PBE+U predicts that monoclinic potassium silver vanadium oxide KAgV$_{2}$O$_{6}$ (C2/c) has an E$_{f}$ of -2.10 eV atom⁻¹.